Computed values

Q: What does HISS give for an interstitial N2 molecule in amorphous Ga-Zn oxide (Ga:Zn = 5:1) (Fermi level at the conduction band minimum, against N2 gas) (remark: a learned potential made the glass; not checked against measurements; without dispersion)?
A: The formation energy SD over void-adjacent sites (net charge 0) is 0.34 eV.

Task: estimate the HISS result for a-Ga2O3 + 1 H2O (incorporated molecularly or as 2 OH) (Fermi level at the conduction band minimum, versus a gas-phase water molecule) (remark: a learned potential made the glass; not checked against measurements, and a related check on crystals missed; without dispersion).
Answer: SD of ΔHf over void-adjacent sites, q = 0, 2 OH 0.51 eV and site-to-site standard deviation of the formation energy at void-adjacent sites for the undissociated molecule, q = 0 0.47 eV

Q: What does HISS give for an interstitial O2 molecule in amorphous In-Ga-Zn oxide (In:Ga:Zn = 1:1:2) (EC − EF = 0 eV, reference: O2(g)) (remark: a learned potential made the glass; not checked against measurements, and a related check on crystals missed; without dispersion)?
A: The formation energy SD over void-adjacent sites (net charge -2) is 0.59 eV.